First-principles data

[TASK] C₂H₆Hg₂O₆Te₂ (space group No. 15), pressure: 6 GPa: calculated smallest direct gap = 2.694 eV
[MACE-MPA-0+D3(BJ) (machine-learned potential)] AgAuGa2O4 (space group C2): lowest optical phonon at the zone centre (negative if imaginary) = 57.36 cm⁻¹
[PET-MAD-S 1.6 (machine-learned potential)] Nb₃CrC₃ (space group No. 160), +1.5% (0001) biaxial strain: volume = 12 Å³ per atom
[PET-OMAD-S (machine-learned potential)] Al4Te4BrClI2 (space group P1) (remark: doubtful: it includes the strain energy of another functional's geometry): formation energy = -0.7 eV per atom
[HSE06] K₄CdAs₂ (space group No. 166): elastic Debye temperature = 171.6 K
[PBEsol] CaYCu4 (space group F-43m): density of states within about 0.2 eV of the Fermi level = 0.603 states/eV per atom, shear modulus (Hill average) = 34.36 GPa, Young's modulus (Hill average) = 90.83 GPa, elastic constant C11 = 125.0 GPa, elastic constant C12 = 64.79 GPa, elastic constant C44 = 37.51 GPa
[HSE06] CuAg₃Zn₂Si₂S₈ (space group No. 1), +2% strain along the [010] axis, no transverse cell relaxation: calculated smallest direct gap = 2.487 eV
[r2SCAN+rVV10] YLuTa₂N₄O₂ (space group No. 42): median energy of the optical transitions = 5.044 eV
[PET-OMAD-S (machine-learned potential)] MgTaRuCu (space group No. 93): bulk modulus = 148 GPa
[PBEsol] SrMoTeO₆ (space group No. 149) (remark: without LO-TO splitting): highest zone-center phonon = 695 cm⁻¹
[PBEsol+D3(BJ)] CuInBr4 (space group C2/m): volume = 25 Å³ per atom
[r²SCAN] Cs₂MoOBr₅ (space group No. 107): hole mass (harmonic mean over directions) = 2.420 m_e, largest spin moment on one atom = 0.880 μB
[HSE06] HfNiGa (space group P-62m): calculated band gap = 0.0 eV
[r2SCAN+rVV10] CuFeBr₂I₂ (space group No. 1): volume = 31 Å³ per atom
[r²SCAN] MoAu₅ (space group No. 65), lattice parameters set to MoRh₅ values: magnetic moment = 0.3 μB per atom
[HSE06] ψ-Au₃In₂: volume = 21 Å³ per atom
[HSE06] MgBe₄SSe₄ (space group No. 160), +3% (10-10) biaxial strain, out-of-plane dimension fixed: calculated band gap = 3.1 eV
[WC] Sr₄CaZn (space group No. 123), -2.4% (001) biaxial strain: density of states within about 0.2 eV of the Fermi level = 1.141 states/eV per atom
[LDA] Ba3Ag3AuIn2 (space group Cm), +0.5% biaxial strain in the (100) plane: calculated band gap = 0.0 eV
[r2SCAN+rVV10] CSe₂ (space group No. 205): lattice constant a = 7.062 Å, density = 3.205 g/cm³, mean distance to the nearest neighbour = 1.692 Å
[HSE06] Tl2Cu2ZrSe4 (space group C2/m) (remark: doubtful: it includes the strain energy of another functional's geometry): formation energy = -0.8 eV per atom
[GAM] Co₉ZnGa₂ (space group No. 123), pressure: 8 GPa: magnetic moment = 1.1 μB per atom
[HSE06] Rb4LiI5 (space group Immm): calculated band gap = 4.6 eV
[r2SCAN0] SbGaO2Se (space group P4mm), +1.5% biaxial strain in the (001) plane: calculated band gap = 2.2 eV
[vdW-DF] Pb₄HgS₅ (space group No. 166) (remark: doubtful: it includes the strain energy of another functional's geometry): formation energy = -0.6 eV per atom
[HSE06] ordered Ge₁.₅Si₁.₅C (space group No. 25), [001] axis strained uniaxially by -1.2%: calculated smallest direct gap = 0.507 eV
[r²SCAN] Hf5TaVC3 (space group P3m1), at 3 GPa: density of states within about 0.2 eV of the Fermi level = 0.391 states/eV per atom, spin polarisation near the Fermi level = 16.93 %, largest spin moment on one atom = 2.013 μB
[HSE12s] BaSr₂Mg₃O₆ (space group No. 5), strained +3% in shear between [100] and [010]: calculated band gap = 4.9 eV
[r2SCAN+D3(BJ)] In3GaS4 (space group P3m1), on the lattice of In3GaSe4: mean distance to the nearest neighbour = 2.523 Å, mean distance from the S site to its 3 nearest neighbours = 2.523 Å
[HSE06] V2MoO8 (space group C2/m): calculated smallest direct gap = 1.826 eV
[rVV10] Cs₂PdHg₂Cl₈ (space group No. 12): bulk modulus = 17 GPa
[r²SCAN] Ni₅CuIn₉ (space group No. 157): formation energy = -0.2 eV per atom